Sm3AuO6 [P-1] / HSE06 (remark: 4f levels left out) / calculated least direct gap: 3.58 eV
TlInBr2 [R-3m] / r2SCAN+rVV10 / calculated least direct gap: 1.68 eV
Li2CrN2 (lithium chromium nitride) [No. 14] / r2SCAN / density: 3.04 g/cm³ / cohesive energy: 3.95 eV/atom
RbCuMnF6 (rubidium copper manganese fluoride) [No. 2] / r2SCAN+U / density: 3.88 g/cm³ / energy above competing phases: 97 meV/atom
Mn3Ni2Ga intermetallic [No. 47] / r2SCAN / volume: 13.1 Å³ per atom
Cs2RbI3 (cesium rubidium iodide) [No. 139] / r2SCAN / volume: 56.4 Å³ per atom
hexagonal Laves phase FeBe2 / r2SCAN / shear modulus: 157 GPa / Young's modulus: 351 GPa
VPtSi (vanadium platinum silicide) [No. 62] / r2SCAN / energy of formation: -0.79 eV per atom
MnSe (manganese selenide) [No. 129] / r2SCAN / density: 4.49 g/cm³ / energy above competing phases: 35 meV/atom / cohesive energy: 3.78 eV/atom [observed: MnSe (Fm-3m): density = 5.45 g/cm³, cohesive energy = 680 kJ/mol (heats of formation)]
CaIn2Te2I2 [No. 156], no spin / r2SCAN+rVV10 / energy of formation: -1.04 eV per atom
PbCoIO6 [No. 149] / HSE06 / calculated band gap: 3.23 eV
KNbSe2 [P63/mmc] / HSE06+D3 / net moment: 0.00 μB per atom
FePdCl4 (iron palladium chloride) [No. 15] / r2SCAN+U / volume: 22.9 Å³ per atom
BiMn4O3(SeO3)3 [No. 1] / r2SCAN+U / density: 5.71 g/cm³
LuAcS3 (lutetium actinium sulfide) [No. 62] / r2SCAN+rVV10 / density: 6.99 g/cm³ / cohesive energy: 6.01 eV/atom
LiBeCl3 [C2] / HSE06 / calculated band gap: 7.65 eV